- c-indium oxide, indium-site lead, C2-symmetric In site, charge +1, no free-carrier scattering, 1e20 defects/cm³: HSE06 (partly with r2SCAN force constants) + T-matrix and Boltzmann transport (remark: the same calculation in r2SCAN missed its lab check on dopants that give free carriers; the defect's scattering is probably a little low) lattice thermal conductivity at 300 K (with only the defect's force-constant change) 12.6 W/(m K)
- a-Ga-Zn-O (cation ratio Ga:Zn = 2:1), O atom (bonded to 2 Ga; 1.44 Å from the defect) at interstitial H (charge +1; as a hydroxyl; nearest metals Ga at 2.2 Å, Ga at 2.4 Å, Ga at 2.6 Å, Ga at 3.1 Å and Zn at 3.3 Å): r2SCAN (remark: not checked against measurements; a learned potential made the glass; without the cell's charged background, about 0.2 eV higher per unit of positive charge; with the core hole its sign may differ) initial-state O 1s binding-energy shift (relative to its element's mean in the defect-free film) -0.32 eV, initial-state O 1s binding-energy shift (relative to the same atom without the defect) 0.46 eV
- hexagonal vanadium aluminum carbide in P6_3/mmc, #194, chromium diffusion via vacancies, on Al's site, paired with a vacancy of Al: PBEsol on r2SCAN geometries (remark: the same calculation in r2SCAN missed its lab check) activation energy of diffusion at a fixed vacancy concentration 1.10 eV
- amorphous In-Zn oxide (In:Zn = 1:5), O atom (bonded to 1 In and 3 Zn at 2.00 to 2.26 Å), defect-free, quenched sample 6: r2SCAN (remark: such values missed their lab check; a learned potential made the glass) quadrupole coupling C_Q of ¹⁷O 4.11 MHz, field-gradient asymmetry η 0.30
- barium-doped ZrO2 in the polar Pca2_1 phase, Ba on 6.25% of cation sites with compensating V_O on 3.12% of O sites, (001) film at 0% biaxial strain, one quasi-random Zr30Ba2O62 cell, lowest unconstrained path found for polarization reversal in 32 formula units: PBEsol (remark: not checked against measurements) switching barrier 24.8 meV per formula unit
- otherwise H-covered Ge(110), band of the Ge-P stretch of PH2 bonded to Ge (one mode per cell) at the reacting site after the step PH3(g) → PH2* + H* (at two bonded surface atoms (bare Ge and bare Ge)), 1.4 nm² cell: rev-vdW-DF2 (remark: the product may have lower forms) harmonic wavenumber 321 cm-1
- HZO in Pc, #7, tantalum–yttrium defect pair (Ta(Hf)–Y(Zr)), an ordered alloy, in its lowest form at each charge: r2SCAN (remark: not checked against measurements) transition level above valence band (0/-1) 4.05 eV, pressure coefficient of the transition level's height above the valence band (0/-1) 13 meV/GPa, pressure coefficient of the transition level's depth below the conduction band (0/-1) 0 meV/GPa
- a-InGaZnO (In:Ga:Zn = 1:1:2), Zn atom (bonded to 4 O; 2.40 Å from the defect) at interstitial H (charge +1; as a hydroxyl; nearest metals Zn at 2.3 Å, Zn at 2.4 Å, Ga at 2.8 Å, Zn at 3.1 Å and Ga at 3.2 Å): r2SCAN (remark: not checked against measurements; a learned potential made the glass; without the cell's charged background, about 0.2 eV higher per unit of positive charge; with the core hole its sign may differ) initial-state Zn 1s binding-energy shift (relative to its element's mean in the defect-free film) 0.13 eV, initial-state Zn 1s binding-energy shift (relative to the same atom without the defect) 0.13 eV
- Co in place of one Ru atom in the top plane of the Ru(10-11) surface: RPBE on rescaled rev-vdW-DF2 geometries (remark: the same calculation in rev-vdW-DF2 missed its lab check on pure metals; reference state: a lower magnetic state may have been missed) segregation energy (from the like site 4.4 Å deep, negative if this site is favored) -0.34 eV
- perovskite SrTiO3 with 4 Ba for Sr and 4 Hf for Ti in 8 formula units, one quasi-random cell, stress-free, space group Cc: r2SCAN+rVV10 (remark: not checked against measurements) mean bond length of Sr 2.792 Å, shortest bond of Sr 2.595 Å, effective coordination number of Sr 10.9, largest displacement of Sr from its ideal site 0.13 Å, mean bond length of Ba 2.857 Å, shortest bond of Ba 2.735 Å
- CH3CH(CH3)NCCH2 adsorbed on Al/Cu-terminated η2-CuAl(001) (axes b < c < a): detailed balance with unit sticking on optB88-vdW//rev-vdW-DF2 (remark: the same calculation in rev-vdW-DF2 missed its lab check on binding energies) log10 of the desorption rate constant in s⁻¹ (200 °C) -10.4, log10 of the desorption rate constant in s⁻¹ (300 °C) -5.2, log10 of the desorption rate constant in s⁻¹ (400 °C) -1.6
- Rh(acac)3* → Rh(acac)2* + acac* on O-precovered Rh(211) (5.6 O/nm²), 1.78 nm² cell, acac: acetylacetonate: harmonic transition-state theory on RPBE//rev-vdW-DF2 (remark: any barrier to entering the layer is left out; DFT didn't follow the whole path; may be too fast, as any rise to the separated fragments isn't counted) log10 of the reaction probability per collision from the gas (300 °C, if the layer doesn't block it) -27.5
- a single Al adatom on W(100): transition-state theory on RPBE with r2SCAN+rVV10's prefactor (remark: the same calculation in r2SCAN+rVV10 missed its lab check on barriers) rate per path of hopping in the easiest direction (25 °C) 3.1e-09 s⁻¹, rate per path of hopping in the easiest direction (100 °C) 6.2e-05 s⁻¹, rate per path of hopping in the easiest direction (250 °C) 5.1 s⁻¹, rate per path of hopping in the easiest direction (400 °C) 2700 s⁻¹
- θ-alumina in C2/m, #12, hafnium–hydrogen defect pair (Hf(Al)–H(i)), charge 0, Cs symmetry, local vibrational mode: the 2nd highest of 3: PBEsol at r2SCAN's lattice harmonic wavenumber (100-site cell, one k-point) 1430 cm-1
- hexagonal gallium nitride in P6_3mc, #186, recoiling N atom, wurtzite structure, bonded to 4 Ga, 192-atom cell at 0 K, kicked about 3° off the line of one of its bonds, towards that neighbour, 3° from pointing at a bonded neighbour, 71° from the c axis, on a line that passes 0.1 Å from the Ga atom 1.9 Å ahead: r2SCAN molecular dynamics farthest excursion of the struck atom (after a recoil of 11.9 eV) 1.60 Å, farthest excursion of the struck atom (after a recoil of 14.3 eV) 1.73 Å, farthest excursion of the struck atom (after a recoil of 17.2 eV) 1.89 Å, farthest excursion of the struck atom (after a recoil of 20.6 eV) 2.07 Å, farthest excursion of the struck atom (after a recoil of 24.8 eV) 2.34 Å, farthest excursion of the struck atom (after a recoil of 27.1 eV) 2.55 Å
- sinoite (disilicon dinitride oxide), boron–vacancy defect pair (B(Si)–V(O)), in its lowest form at each charge: DD-r2SCAN (remark: not checked against measurements) lowest principal value of the elastic dipole (positive if it expands the crystal) (charge +1, Fermi level at the valence band top) -6.2 eV, middle principal value of the elastic dipole (positive if it expands the crystal) (charge +1, Fermi level at the valence band top) -3.8 eV, highest principal value of the elastic dipole (positive if it expands the crystal) (charge +1, Fermi level at the valence band top) -0.2 eV
- pristine Cu2O(111), surface O atom (bonded to 2 Cu, and to Si of the adsorbate; 0.1 Å above the adsorbate-free surface's top heavy atom) beside reacted Si2H6 (split into SiH3 (on Cu and O) and SiH3 (on Cu)), coverage 0.81 per nm²: r2SCAN+rVV10 (remark: another termination may be more stable; the surface is metastable, as it has a lower form; includes a rearrangement of the slab; other products may be lower) shortest bond length O-Cu 1.84 Å, longest bond length O-Cu 2.05 Å, bond length O-Si (to the adsorbate) 1.63 Å
- interstitial H near the Si(111)/Si3N4 interface, 4.1 Å into the Si from interface 2, bonded to 2 Si at charge +1, bonded to 1 Si at charge -1, Fermi level at the VBM of Si, against H2 molecules: r2SCAN (remark: one site in one model; its depth differs with its charge; not checked against measurements) formation energy (charge -1) 2.20 eV
- bare Mo(110), surface Mo atom (bonded to 10 Mo, and to N and Si of the adsorbate; 0.1 Å above the adsorbate-free surface's top heavy atom; one of 2 alike) beside intact adsorbed SiH2(NEt2)2, coverage 0.65 per nm²: RPBE ΔSCF on r2SCAN+rVV10 geometries (remark: its lab check passed, but had no case like this; at best metastable, as a reacted form is lower) core-level Mo 3d5/2 binding energy (from the Fermi level, calibrated to one measured line) 227.82 eV, core-level Mo 3d5/2 binding-energy shift (relative to the substrate's own line) -0.08 eV
- clean iridium (111) surface, ordered monolayer of the phosphonic acid C11H25O4P (R-PO(OH)2 → RPO3H* + ½ H2, R = 11-hydroxyundecyl), 3.93 molecules per nm², 1 per cell: rev-vdW-DF2 (remark: this kind of calculation missed its lab check; such changes were mostly too negative) change in work function on coating -1.92 eV
- trigonal divanadium nitride in P-31m, #162, interstitial silver diffusion: r2SCAN (remark: not checked against measurements) migration barrier (within the (001) plane) 1.71 eV, migration barrier (in all three dimensions) 3.13 eV, solution energy at the highest saddle (against bulk Ag) 8.62 eV
- tetragonal Ru2Al3 in I4/mmm, #139, randomly placed interstitial N atoms, 6.0 per 100 lattice sites: PBEsol density 6.87 g/cm³, volume change from the perfect crystal with as many sites (uncertain by 0.5 points or more) 3.0 %
- c-silicon, gallium–chromium defect pair (Ga(Si)–Cr(i)), charge +1, spin 2, about Cs symmetry, nucleus: Si with 4 Si at 2.33 to 2.36 Å, 4.88 Å from the atom with the most spin: PBEsol on HSE06 geometries net spin on the atom (in its Voronoi cell) 0.029 electrons
- gaseous PO2, name: phosphorus dioxide: G0W0@ωB97X-D3(BJ)//ωB97X-D3(BJ) (remark: not checked against measurements) binding energy of occupied level 7 (counted from the highest, with levels of like energy grouped) 16.2 eV, binding energy of occupied level 8 (counted from the highest, with levels of like energy grouped) 18.1 eV, binding energy of occupied level 9 (counted from the highest, with levels of like energy grouped) 19.0 eV, binding energy of occupied level 10 (counted from the highest, with levels of like energy grouped) 31.1 eV, binding energy of occupied level 11 (counted from the highest, with levels of like energy grouped) 31.8 eV, binding energy of occupied level 12 (counted from the highest, with levels of like energy grouped) 32.4 eV